Q: What does GGA-PBEsol give for CaMg7B2 (P3m1) (wavelength: 633, thickness: 10)?
A: The CIE 1976 colour parameter b* is 1, the metric chroma (C*) is 2, the solar absorption efficiency of a flat surface is 13 %, the light transmittance τ_v of a layer of thickness 10 nm under daylight illumination is 33 %, the photon-energy span of the hyperbolic band is 0.00 eV and the reflectance difference between polarizations at 633 nm is 4 points.

Task: estimate the r²SCAN result for HfTaB4 (P6/mmm) (wavelength: 633, thickness: 10).
Answer: CIE 1976 colour parameter b* 12, metric chroma (C*) 12, solar absorption efficiency of a flat surface 34 %, light transmittance τ_v for a 10-nm-thick layer 30 % and photon-energy span of the hyperbolic band 0.00 eV

Q: What does r2SCAN+rVV10 give for SrAs (R-3m) (wavelength: 633, thickness: 10)?
A: The CIE 1976 colour parameter b* is 4, the metric chroma (C*) is 4, the solar absorption efficiency of a flat surface is 66 %, the light transmittance τ_v of a layer of thickness 10 nm under daylight illumination is 68 %, the photon-energy span of the hyperbolic band is 0.84 eV and the reflectance difference between polarizations at 633 nm is 60 points.

Q: What does GGA-PBEsol give for SrCu2GeSb (P4/nmm) (wavelength: 532, thickness: 10)?
A: The CIE 1976 colour parameter b* is -2, the metric chroma (C*) is 4, the solar absorption efficiency of a flat surface is 44 %, the light transmittance τ_v of a layer of thickness 10 nm under daylight illumination is 38 %, the photon-energy span of the hyperbolic band is 0.00 eV and the reflectance difference between polarizations at 532 nm is 12 points.